Task: estimate the r2SCAN result for trigonal zinc oxide (ZnO) [P3m1, #156].
Answer: effective mass of the hole polaron 3.2 m_0

Q: What does r2SCAN give for the 193Ir Mössbauer resonance in orthorhombic SrIr₂Al₁₀ [Cmcm, #63]?
A: The quadrupole splitting ΔEQ of Ir is 1.05 mm/s, the main component Vzz of the EFG tensor at Ir is 6.47 ×10²¹ V/m² and the asymmetry parameter η of the Ir EFG tensor is 0.58.

Q: What does HSE06 give for Ga on Zr's site next to Ga on Zr's site in monoclinic ZrO2 [P21/c]?
A: The binding energy Eb (positive means attraction) for Ga_Zr (q = -1) + Ga_Zr (q = -1) -> (Ga_Zr–Ga_Zr) (q = -2) is 0.04 eV.

Task: estimate the r2SCAN result for monoclinic VCoPt₃ [C2/c, #15].
Answer: asymmetry parameter η of the V EFG tensor 0.13